DFT results

compound & space group & functional & magnetization M [μB per atom] \\
\hline
RhOCl & Pmmn & r²SCAN+D4 & 0.0 \\
LaAlGe & I41md & r2SCAN meta-GGA & 0.0 \\
Li$_2$TeCl$_6$ & Pnnm & r²SCAN+rVV10 & 0.0 \\
LuPt$_2$Au & P4/mmm & r2SCAN meta-GGA & 0.0 \\
ScSbO$_3$ & R-3 & r2SCAN meta-GGA & 0.0 \\
Tl2SnTe5 & I4/mcm & r²SCAN+rVV10 & 0.0 \\
RbNa(IO$_3$)$_2$ & P2$_1$/c & r2SCAN meta-GGA & 0.0 \\
ZrIn$_3$SiTe & P4/nmm & r2SCAN meta-GGA & 0.0 \\